Computed values

Task: estimate the r2SCANh result for In3GaTeSe2S in Cm (Cm order with 50% unlike pairs) (remark: doubtful: it includes the strain energy of another functional's geometry).
Answer: energy relative to the Pm order 6.091 meV/atom

Q: What does HSE12s give for Fe2S3N in Cc (remark: doubtful: it includes the strain energy of another functional's geometry)?
A: The energy relative to the Pm order is 39.84 meV/atom.